First-principles data

At the HSE06 hybrid DFT level, Sr2CoRuO6 (C2/m) shows a computed Eg of 2.16 eV.

According to r2SCAN+U, HgCrAsO6 (P312) has a μ0M of 0.11 T and a P(EF) of 100 %.

According to r2SCAN+U, AlVAsO6 (P4_2nm) has an in-plane (ab) electron effective mass of 4.5 mₑ and an electron effective mass along c of 15 mₑ.

At the r2SCAN meta-GGA level, Sc3Zn4Ga2 (C2/m) shows a Sc-3d N(EF) per eV per Sc atom of 0.93, a Zn-3d N(EF) per eV per Zn atom of 0.014, a Ga-4s N(EF) per eV per Ga atom of 0.008 and a Ga-4p N(EF) per eV per Ga atom of 0.23.

At the HSE06 hybrid DFT level, La2CoPtO6 (P21/c) shows a computed smallest valence-to-conduction band separation at the same k-point of 3.31 eV and a computed fundamental gap including spin–orbit effects of 3.24 eV.

At the r2SCAN meta-GGA level, ScHfAu2Ga2 (P-6m2) shows a ρλ product along the least favorable axis of 21.7 ×10⁻¹⁶ Ω m².

At the r2SCAN+rVV10 level, GdSbTe3 (R3m) shows an electron occupation of the 5s subshell per tellurium atom of 1.8, a barycentre of the filled part of the Te 5s band referenced to the valence band edge Ev of -10.79 eV, an electron occupation of the 5p subshell per tellurium atom of 4.4 and a barycentre of the filled part of the Te 5p band referenced to the valence band edge Ev of -2.27 eV.

According to r2SCAN meta-GGA, MgPtAuIn (P4mm) has a ΔHf of -0.54 eV/atom.